KNbN2 [Pna21] by r2SCAN -> average volume per atom 18.5 Å^3/atom
monoclinic La₄Pd₂Te₈Th [C2, monoclinic] by r²SCAN+rVV10 -> average volume per atom 30.9 Å^3/atom
tetragonal Cd₄Mg₃Se₁₆TlZn₈ [P4̄2m, tetragonal] by HSEsol -> average volume per atom 25.1 Å^3/atom
hexagonal Ba₂Ge₃Mg₄ [P6̄2m, hexagonal] by r2SCAN -> average volume per atom 25.9 Å^3/atom
tetragonal CHf₆Pd₁₆Ta₂Ti₄ [P4/mmm, tetragonal], nonmagnetic calculation by r2SCAN -> average volume per atom 16.2 Å^3/atom
GaWO4F [C2/c] by r2SCAN -> average volume per atom 14.8 Å^3/atom
Co2GaSnGe [P3m1] by r2SCAN -> average volume per atom 14.7 Å^3/atom
rhombohedral HfO₆V₃ [R3, rhombohedral] by r2SCAN -> average volume per atom 10.8 Å^3/atom
rhombohedral AlSeSi [R3̄m, rhombohedral] by r²SCAN+rVV10 -> average volume per atom 23.4 Å^3/atom
monoclinic Hf₂₀Se₁₂Sr [P2₁/m, monoclinic] by r2SCAN -> average volume per atom 22.0 Å^3/atom
tetragonal GaMgNi [P4/nmm, tetragonal] by r2SCAN -> average volume per atom 15.8 Å^3/atom
monoclinic InO₂₄P₆Sb₃ [Pc, monoclinic] by HSE06 -> average volume per atom 12.9 Å^3/atom